a free-standing (10-10) film of 6 cation layers cut from wurtzite (P63mc) ZnO, 2×1 cell, bare, doped with 1 Ca for Zn per 34 Å² cell, dopants in the middle layers
functional: one-shot HSE06 on r2SCAN+rVV10 orbitals and geometries
remark: not checked against measurements; the k-mesh can miss a band edge
ionization energy of the surface with the higher vacuum level: 7.06 eV
ionisation energy I measured to the lower of the slab's two vacuum levels: 6.92 eV
electron affinity (EA) at the higher-vacuum-level face: 4.56 eV
depth of the conduction band minimum below the lower of the two surface vacuum levels: 4.42 eV
computed energy band gap (counting any surface states): 2.50 eV

interstitial H near the interface of HfO2 on GaN(0001), 1.0 Å into the amorphous HfO2 from interface 1, the Ga face, (0001), of GaN against HfO2, bonded to 1 O at charge +1, bonded to 2 Hf at charge -1
functional: TASK
remark: one site in one model; one charge is only metastable; the H stays a proton, with its electrons on the stack's own atoms; the same calculation in HSE06 missed its lab check
ε(+1/0) − E_VBM, GaN: 3.57 eV

o-Hf0.5Zr0.5O2(100) on a-SiO2, Zr atom (bonded to 6 O at 2.10 to 2.30 Å and 1 Cl at 2.42 Å; bonded to the added Cl; 1.7 Å into the orthorhombic Hf0.5Zr0.5O2 from the interface) at an O vacancy with added Cl (charge 0; spin moment 1 μB; 0.6 Å into the orthorhombic Hf0.5Zr0.5O2 from the interface) in a stack
functional: PBEsol ΔSCF on HSE06 geometries
remark: atoms' shifts narrowly missed their lab check; one small model of the interface; the alloy is an ordered stand-in
initial-state component of the Zr 3d CLS vs. the same atom in the defect-free cell: -0.26 eV
final-state contribution to the Zr 3d core-level shift relative to the same atom without the defect: -0.82 eV

am-InGaZnO4, In atom (bonded to 5 O and 1 H; to 5 O without the defect; 1.96 Å from the defect) at an O vacancy holding two H (charge 0; as one H on metal and a hydroxyl; the missing O was bonded to 3 In; nearest metals In at 2.0 Å, In at 2.2 Å, In at 2.3 Å, Zn at 3.0 Å and In at 3.2 Å)
functional: LAK on r2SCAN geometries
remark: such values missed their lab check, which had only other elements; a learned potential made the glass; includes a lasting rearrangement of the glass
¹¹⁵In C_Q: 189 MHz